Crystal	System	Theory	net restoring force F acting on the recoiling WCl at 176.33 fs [eV/Å]	net restoring force F acting on the recoiling WCl at 241.58 fs [eV/Å]	net restoring force F acting on the recoiling WCl at 330.89 fs [eV/Å]
Cl-modified W(110) (7.1 Cl nm⁻² added to the bare surface)	recoil ejection of WCl from the surface, outward normal recoil on the WCl moiety as a whole, bridging ligands shared with neighbours included, surface coordination 10 W-W/1 W-Cl/2 Cl-W, W 1.93 Å down from the highest atom, 0.85 nm² surface cell, 0 K, 12.68 eV, one trajectory	r2SCAN molecular dynamics	1.50	0.72	0.22